Calculated properties

Nb₂Ta₃TiC₃ (Cm), +2% equibiaxial strain in (001) by r2SCAN → N(E) within ~0.2 eV of EF 0.479 states/eV per atom, strain energy per atom 15.37 meV atom⁻¹, average in-plane stress (σxx + σyy)/2 (tensile > 0) 8.538 GPa
SiGa (Fm3̄m) by r2SCAN → volume per atom 17.5 Å³ per atom